{"compound": "transition state for N diffusion into Ru(101̄0)", "system": "N at 1.4 at./nm², between its strongest binding sites on the surface and within 2.15 Å below it", "method": "rev-vdW-DF2", "height of N above the clean surface's top atoms [Å]": -0.48, "distance from N to the nearest Ru [Å]": 1.84, "Bader charge of N [e]": -0.91}
{"compound": "N_Si in NiSi(111) (Ni/Si-terminated, site depth 0.3 Å)", "system": "b < a < c setting, N relaxes off-site", "method": "rev-vdW-DF2", "height of N above the clean surface's top atoms [Å]": 0.30, "displacement of N from the lattice site [Å]": 2.03, "distance from N to the nearest Si [Å]": 1.75, "distance from N to the nearest Ni [Å]": 2.10, "Bader charge of N [e]": -1.80, "largest displacement of a host atom [Å]": 0.36}